Computed values

| compound | space group | functional | direction-averaged hole mass [mₑ] |
|---|---|---|---|
| cesium gallium selenide CsGaSe2 | #12 | r2SCAN+rVV10, without spin-orbit coupling, averaged at 300 K, over all directions | 1.58 |
| NaBaBi(BO3)2 | #2 | r2SCAN+rVV10, without spin-orbit coupling, averaged at 300 K, over all directions | 6.72 |
| lanthanum thorium hafnium oxide La2ThHfO7 | #63 | r2SCAN+rVV10, without spin-orbit coupling, averaged at 300 K, over all directions | 3.01 |
| BeSiN2 | #19 | r2SCAN, averaged at 300 K, over all directions | 2.09 |
| sodium dysprosium oxide NaDyO2 | #166 | r2SCAN+rVV10, without spin-orbit coupling, averaged at 300 K, over all directions | 3.00 |
| cesium praseodymium bromide CsPrBr4 | #125 | r2SCAN+rVV10, without spin-orbit coupling, averaged at 300 K, over all directions | 2.83 |
| LiCa2Mg12Ni4AlO20 | C2/m | r2SCAN+U+rVV10, without spin-orbit coupling, averaged at 300 K, over all directions | 2.60 |
| TiGe2O6 | #136 | r2SCAN+rVV10, averaged at 300 K | 1.58 |